DFT results

PrPdIn5 (P4/mmm) by a learned potential, Reuss's bound at 300 K, on a structure that the potential relaxed and DFT didn't -> Reuss bulk modulus at 300 K by a learned potential 69.1 GPa
BaMnAsF (P4/nmm) by DFT-HSE06 -> theoretical band gap 1.8 eV